Computed values

ordered Hf₀.₄Zr₀.₆N (space group R-3m), uniaxial [1-100] strain of +2.4%, laterally clamped / DFT (PBEsol) / density of states within about 0.2 eV of the Fermi level 0.348 states/eV per atom / energy relative to the unstrained cell 9.191 meV/atom / uniaxial stress, positive in tension 10.59 GPa
NbZr₂Hf₂N₅ (space group I4/mmm), +2% biaxial strain parallel to (110) / optB88-vdW / density of states within about 0.2 eV of the Fermi level 0.319 states/eV per atom
VLiOS (space group P3m1) / DFT (r2SCAN) (remark: doubtful) / density of states within about 0.2 eV of the Fermi level 0.291 states/eV per atom
Fe2CoMnB4 (space group Pm) / DFT (PBEsol) / density of states within about 0.2 eV of the Fermi level 0.577 states/eV per atom / spin polarisation near the Fermi level -63.60 % / largest spin moment on one atom 1.638 μB